Crystal  Symmetry  Functional  Remark  Top optical phonon [cm-1]
Sr2PbSnO6  Fm-3m  MACE-MPA-0 (machine-learned potential)  without LO-TO splitting  746